| crystal | case | method | remark | result |
|---|---|---|---|---|
| carbon on oxygen's site in a stack of monoclinic HfO2(001) sandwiched between TiN(111) electrodes | 1.4 Å from the electrode's outer plane at interface 1, at a site bonded to 2 Hf + 1 Ti, 6.3×10¹³ per cm² | PBEsol | one site in one model; the defect moves or rebonds away from this site; not checked against measurements | formation energy at the electrode Fermi level, referenced to graphite and molecular O2 4.86 eV |
| substitutional La at the Hf site in amorphous HfO2 between two Ru(0001) electrodes | 5.4 Å from the electrode's outer plane at interface 1, in the amorphous HfO2, at a site bonded to 8 O, 10.5×10¹³ per cm² | LAK | one site in one model; includes a wider rearrangement of the stack; far spins add noise; not checked against measurements | ΔE_f at the electrode Fermi energy (reference states: dhcp-La, hcp-Hf) 1.95 eV |
| interstitial O in a stack of amorphous HfO2 and amorphous SiO2 between TiN(001) electrodes with 1.7 more O per nm² | 9.4 Å from the electrode's outer plane at interface 1 (with the amorphous HfO2) and 2.8 Å from the boundary between the oxides, in the amorphous HfO2, 8.6×10¹³ per cm² | HSE06 | one site in one model; includes another atom's leaving its site; includes a wider rearrangement of the stack; only one void was searched; not checked against measurements | defect formation energy at the electrode Fermi level, referenced to O2 molecules -6.04 eV |